First-principles data

optB88-vdW//rev-vdW-DF2 predicts that HCN adsorbed on CH-precovered Ru(0001) with 9.8 CH per nm² (1.02 nm² cell) (remark: the same calculation in rev-vdW-DF2 missed its lab check on clean surfaces) has an adsorption energy (negative if bound) of -1.28 eV and a change in adsorption energy from the clean surface (positive if weaker) of 0.58 eV.